Simulation summary

r2SCAN+rVV10 run on single-silanol-terminated (101) surface of α-cristobalite SiO2 with a hydroxyl density of 4.9 nm⁻², etch step (*O)SiF2(CH3) + HF(g) → *OH + SiF3(CH3)(g) (HF breaking the last Si-O back bond), in-plane cell area of 1.63 nm² finished: zero-point correction to the activation barrier (from the adsorbed state) = -0.06 eV, zero-point correction to the transition-state energy (relative to the separated reactants) = 0.02 eV, zero-point correction to the adsorption energy before reaction = 0.08 eV, zero-point correction to the reaction energy (from the separated reactants to the separated products) = 0.06 eV